{"compound": "carbon substituted for silicon at the (113) twin boundary in C54-structured TiSi2", "system": "one solute atom per 0.72 nm², with a the shortest axis and c the longest", "method": "DFT (r2SCAN)", "remark": "not checked against measurements; the solute relaxes over 1 Å off that site", "minimum segregation energy over all sites, relative to a substitutional site in bulk TiSi2 (negative if bound) [eV]": -1.82}